According to ωB97M-V//ωB97X-D3(BJ), the silylation channel of the gas-phase MoI$_4$ + SiH$_4$ reaction leading to Mo(SiH$_3$)I$_3$ + HI (remark: not checked against measurements) has a ΔH‡ (298 K, triplet path, vs. separated reactants) of 123.3 kJ mol⁻¹.
According to r²SCAN-D4//PBE0-D3(BJ), the gas-phase reaction BiH2(OMe) → BiH3 + HCHO (remark: not checked against measurements) has a ΔH‡ (298 K), one step of 201.9 kJ mol⁻¹.
According to PBE0-D3(BJ)//ωB97X-D3(BJ), the reaction of BBr$_3$ with CH$_3$OH to form BBr$_2$OCH$_3$ and HBr in the gas phase (remark: the same calculation in ωB97M-V missed its lab check on activation energies) has an activation enthalpy at 298 K relative to the separated reactants on the singlet surface of 1.5 kJ mol⁻¹.
According to CCSD(T)//PBE0-D3(BJ), the gas-phase reaction Al(CH3CH2CH2CH2)(CH3)2 → AlH(CH3)2 + CH3CH2CHCH2 (remark: the same calculation in ωB97M-V missed its lab check on main-group barriers) has an enthalpy of activation at 298 K for a single step of 121.3 kJ mol⁻¹.
According to r²SCAN-D4//ωB97X-D3(BJ), the gas-phase abstraction pathway from Si$_2$H$_6$ + H to SiH$_3$SiH$_2$ + H$_2$ (remark: the same calculation in ωB97M-V missed its lab check on activation energies) has a ΔH‡ (298 K, doublet path, vs. separated reactants) of -13.4 kJ mol⁻¹.
According to r²SCAN-D4//PBE0-D3(BJ), the gas-phase reaction LaH3 + H2O → LaH2(OH) + H2 (remark: not checked against measurements; the reactants first form a complex; the barrier from the reactants' complex may be much higher) has a H$_{TS}$ − ΣH(separated reactants) at 298 K, one step of -105.9 kJ mol⁻¹.
At the PW6B95-D3(BJ)//ωB97X-D3(BJ) level, the gas-phase oxidative addition IrCp(CO) + CH3OH → IrH(CH3O)Cp(CO) (remark: the same calculation in ωB97M-V missed its lab check on activation energies; strong spin-orbit coupling is left out) shows an activation enthalpy at 298 K relative to the separated reactants on the singlet surface of -36.8 kJ mol⁻¹.
According to PBE0-D3(BJ)//ωB97X-D3(BJ), the gas-phase silylation WH2Cp2 + SiH2Cl2 → WH(SiHCl2)Cp2 + H2 (remark: not checked against measurements) has an activation enthalpy at 298 K relative to the separated reactants on the singlet surface of 117.2 kJ mol⁻¹.
At the ωB97M-V//PBE0-D3(BJ) level, the gas-phase reaction InH2(NCO) → InH + HNCO (remark: not checked against measurements) shows a ΔH‡ (298 K), one step of 207.7 kJ mol⁻¹, a Gibbs activation energy of the one-step reaction at 298 K and 1 bar of 206 kJ mol⁻¹, a Gibbs activation energy of the one-step reaction at 500 K and 1 bar of 205 kJ mol⁻¹ and a Gibbs activation energy of the one-step reaction at 700 K and 1 bar of 204 kJ mol⁻¹.
According to CCSD(T)//PBE0-D3(BJ), the gas-phase reaction SiH2Br2 + NH3 → SiHBr2(NH2) + H2 (remark: not checked against measurements; the barrier from the reactants' complex may be much higher) has a H$_{TS}$ − ΣH(separated reactants) at 298 K, one step of 152.7 kJ mol⁻¹.
According to PBE0-D3(BJ)//ωB97X-D3(BJ), Ir(CH$_2$CHCH$_2$)(CO)$_2$ + SiH$_2$Cl$_2$ → Ir(CH$_2$CHCH$_2$)(SiH$_2$Cl)Cl(CO)$_2$ (gas phase, oxidative addition) (remark: the same calculation in ωB97M-V missed its lab check on activation energies) has an activation enthalpy at 298 K relative to the separated reactants on the singlet surface of 55.0 kJ mol⁻¹.
According to r²SCAN-D4//PBE0-D3(BJ), the gas-phase reaction Al(C2H5)2(acac) → AlH(C2H5)(acac) + C2H4 (acac: acetylacetonate) (remark: the same calculation in ωB97M-V missed its lab check on main-group barriers) has an enthalpy of activation at 298 K for a single step of 206.6 kJ mol⁻¹.